Calculated properties

| compound | functional | Cr-Cl distance (reacting bond in the first reactant) [Å] | Cr-Cl Mayer bond order (reacting bond in the first reactant) | Hirshfeld charge on the Cr in the first reactant [e] | Si-H distance (reacting bond in the second reactant) [Å] | Si-H Mayer bond order (reacting bond in the second reactant) | Hirshfeld charge on the Si in the second reactant [e] |
|---|---|---|---|---|---|---|---|
| the gas-phase ligand exchange CrO2Cl2 + SiH(CH3)3 → CrH(O)2Cl + SiCl(CH3)3 | ωB97X-D3(BJ) | 2.11 | 1.05 | 0.70 | 1.49 | 0.94 | 0.36 |